Calculated properties

Calculations on the CoSc₆N₄ (110) surface (I4/mmm) with r2SCAN yield a surface formation energy of 1.43 J/m^2. Calculations on the (010) surface of Tl5SrTiVS8 (P2) with r2SCAN+rVV10 yield a surface formation energy of 0.35 J/m^2. With r2SCAN, we obtain for the (210) surface of MgCo2O4 (Fd-3m) (no spin) (remark: may be polar) a surface formation energy of 2.39 J/m^2. Calculations on the Mg₂Sc₃AlS₈ (11-23) surface (R-3m) with r2SCAN yield a surface formation energy of 0.78 J/m^2. With r2SCAN, we obtain for the Mg₄P₆N₁₂Te (310) surface (I-43m) (remark: may be polar) a surface formation energy of 2.08 J/m^2. Calculations on the LiGa₃N₃H (10-10) surface (P3m1) with r2SCAN (remark: may be polar) yield a surface formation energy of 1.59 J/m^2. With r2SCAN, we obtain for the KSr₃Ta₄O₁₂ (301) surface (Im-3) a surface formation energy of 1.26 J/m^2. With r2SCAN, we obtain for the MgSi₁₀C₁₀ (11-20) surface (P3m1) a surface formation energy of 3.04 J/m^2.